Calculated properties

beta-N4Si3, C-for-N substitution, 2c site, 3 Si neighbors, mean distance 1.73 Å, chemical potentials giving the lowest formation energy: Δμ(C) = 0 eV, Δμ(N) = -1.79 eV (elemental references) by r2SCAN with HSE06 band edges (remark: not checked against measurements) => formation energy with Fermi level at valence band top (charge +1) 0.84 eV, formation energy with Fermi level at valence band top (charge 0) 1.79 eV, formation energy with Fermi level at valence band top (charge -1) 4.43 eV, formation energy with Fermi level in mid gap 1.55 eV
interstitial S atom beneath the C54-TiSi2(111) surface with Si termination, axes a < b < c, 1.5 S atoms/nm², most stable site up to 2.15 Å deep by rev-vdW-DF2 (remark: the clean surface is partly reconstructed; a host atom moved far off its site; metastable, as a structure with a displaced host atom lies lower) => vibrational frequency of S in the fixed host (lowest of three modes) 229 cm⁻¹, vibrational frequency of S in the fixed host (middle of three modes) 293 cm⁻¹, vibrational frequency of S in the fixed host (highest of three modes) 393 cm⁻¹
chain-C6(ad) → CCCC(ad) + C2(ad) on the Al–Sc termination of Al3Sc(111), chain-C6: a chain of bare carbon atoms by optB88-vdW//rev-vdW-DF2 (remark: not checked against measurements; the surface itself rearranges) => reaction energy (each species adsorbed separately) -0.12 eV
InN in P63mc, inversion domain boundary of Holt's type on (10-10), after sliding sideways from the ideal structure by HSE06 on r2SCAN geometries (remark: not checked against measurements; the cell has little or no gap) => fault energy 2285 mJ/m²
amorphous In-Zn oxide (In:Zn = 5:1), In atom (bonded to 6 O; 2.63 Å from the defect) at interstitial H (charge +1; as a hydroxyl; nearest metals In at 2.6 Å, In at 2.7 Å, In at 2.7 Å, In at 2.8 Å and In at 3.0 Å) by DFT (r2SCAN) (remark: such values missed their lab check, which had only other elements; a learned potential made the glass) => quadrupole coupling C_Q of ¹¹⁵In -76 MHz, field-gradient asymmetry η 0.44
amorphous multicomponent oxide with In, Ga and Zn cations in a mole ratio of 1:3:2, H atom (neighbours Zn at 1.63 Å (which has 3 O), Ga at 1.77 Å (5 O); nearest O at 2.52 and 2.61 Å) at an O vacancy holding one H (charge -1; as H on metal; the missing O was bonded to 1 In, 1 Ga and 2 Zn; nearest metals Ga at 1.5 Å, Zn at 1.9 Å, Zn at 2.6 Å, In at 2.7 Å and Ga at 3.6 Å) by LAK on r2SCAN geometries (remark: such values missed their lab check, which had only other elements; a learned potential made the glass; it may ionize in a larger cell; metals trap two of the electrons, and in HSE06 such forms are almost never as stable as charge +1) => quadrupole coupling C_Q of ²H 0.071 MHz, field-gradient asymmetry η 0.27
Mg-doped polar orthorhombic ZrO2 (Pca2₁) with Mg on 3.12% of cation sites and charge-compensating vacancies on 1.56% of O sites, epitaxial constraint: polar phase (001), biaxial strain -3%, orientation of lowest energy for this phase, 1 SQS, Zr31MgO63 by r2SCAN+rVV10 (remark: not checked against measurements) => energy relative to the polar Pca21 film -60.6 meV per formula unit
Zr substituting for W in free-standing monolayer 2H-WSe2 by r2SCAN+rVV10 => most stable charge with Fermi level in mid gap -1 e
the gas-phase dissociation Mg(NEt2)(OH)⁺ → Mg(OH)⁺ + NEt2 by ωB97M-V//ωB97X-D3(BJ) (remark: not checked against measurements) => dissociation energy at 0 K 3.19 eV
gas-phase dissociative ionization e⁻ + InF3(NCMe) → InF3 + MeCN⁺ + 2 e⁻, NCMe: acetonitrile by ωB97M-V//ωB97X-D3(BJ) (remark: not checked against measurements) => thermochemical threshold energy at 0 K 12.99 eV
interstitial H near the interface of SiO2 on Si0.75Ge0.25(001) strained to Si, 6.8 Å into the Si0.75Ge0.25 from interface 2, bonded to 1 Ge + 1 Si at charge +1, bonded to 1 Si at charge -1 by hybrid DFT (HSE06) (remark: one site in one model; its depth differs with its charge; this method missed its lab check) => transition level above valence band of Si0.75Ge0.25 (+1/-1) 0.47 eV, transition level below conduction band of Si0.75Ge0.25 (+1/-1) 0.44 eV, transition level above valence band of amorphous SiO2 (+1/-1) 4.89 eV, transition level below conduction band of amorphous SiO2 (+1/-1) 2.59 eV
otherwise H-saturated Si(110) surface, band of the bend of SiH bonded to three Si (2 modes per cell) at the reacting site after the step SiH2CH3* → SiH* + CH4(g) (at two bonded surface atoms (Si-SiH2CH3 and Si-H)), simulation cell of 1.3 nm² by r2SCAN+rVV10 (remark: the product may have lower forms) => harmonic wavenumber (intensity-weighted mean) 630 cm-1, harmonic wavenumber with D in place of H 469 cm-1
Ta((CH3)3CN) adsorbed on N-terminated ε-TaN(10-11) by rev-vdW-DF2 => shortest bond from adsorbate Ta to surface N 2.00 Å, shortest bond from adsorbate Ta to surface Ta 2.68 Å, shortest bond from adsorbate N to surface Ta 2.14 Å, longest C-C bond length within the adsorbate 1.55 Å, Ta-N bond length within the adsorbate 2.06 Å, C-N bond length within the adsorbate 1.51 Å
Nb in No. 229, freestanding (111) thin film (t = 2.97 nm), thickness of 31 atomic planes by PBEsol + non-self-consistent spin-orbit coupling on rescaled r2SCAN geometries (remark: a slightly lower magnetic state may exist) => density of states at the Fermi level 1.37 states/(eV atom)
diamond (C), Cu substitutional, -1 charge state with 2 unpaired e⁻ by hybrid DFT (HSE06) (remark: rough, as its spin state depends on the k-points) => on-site force constant of Cu (softest direction) 28.9 eV/Å², on-site force constant of Cu (intermediate direction) 29.9 eV/Å², on-site force constant of Cu (stiffest direction) 42.8 eV/Å²
NbSe3 in P21/m, r2SCAN structure, axes b < a < c by DFT-PBEsol (remark: without dispersion, so weakly bound layers or chains may lie too far apart) => product ρλ of resistivity and mean free path (constant mean free path, from the conductivity's mean over directions) 66.9 ×10⁻¹⁶ Ω m²